Compound  Symmetry  Case  Theory  Remark  Result
Ti$_2$Co$_4$GaAl  P4/mmm  Pb-on-Al substitution ($\mathrm{Pb_{Al}}$), 1 in every 4 substituted  PBEsol  -  DOS within ~0.4 eV of E$_F$ 0.565 states/eV per atom; spin polarization near E$_F$ 35.76 %; total spin magnetic moment of the cell 8.909 Bohr magnetons; largest on-site spin moment 0.747 Bohr magnetons
MgZnGa$_2$Al$_2$O$_8$  Imm2  neutral H interstitial ($\mathrm{H_{i}}$), simulation box of 28 atoms  LAK  -  total spin magnetic moment of the cell 1 Bohr magnetons; largest on-site spin moment 0.338 Bohr magnetons
Rb$_2$ZrCl$_2$I$_4$  C2/m  Nb-on-Zr substitution ($\mathrm{Nb_{Zr}}$), 1 in every 4 substituted  PBEsol  -  theoretical HOMO-LUMO energy gap ΔE$_{HL}$ 0.306 eV
CuFeSe2  P-42m  -  r2SCAN  -  DOS within ~0.4 eV of E$_F$ 0.180 states/eV per atom; largest on-site spin moment 3.439 Bohr magnetons
Ti$_2$VO$_6$  P4$_2$/mnm  neutral vacancy on the O sublattice ($\mathrm{v_{O}}$) (site 1 of 2), simulation box of 36 atoms  PBEsol  -  average outward movement of the atoms coordinating the defect site 0.329 Å; largest displacement magnitude among host-lattice atoms 0.386 Å
TiTaAl  P6$_3$/mmc  -  LDA  doubtful: it includes the strain energy of another functional's geometry  enthalpy of formation -0.30 eV per atom
Ti$_4$N$_2$PSb  P$\bar{6}$m2  Se-on-P substitution ($\mathrm{Se_{P}}$), 1 in every 4 substituted  PBEsol  -  ΔE$_{sub}$ 0.01 eV
ZnCN$_2$ (110)  I$\bar{4}$2d  9.3-Å-thick slab  r2SCAN+D3(BJ)  -  ionization energy 6.33 eV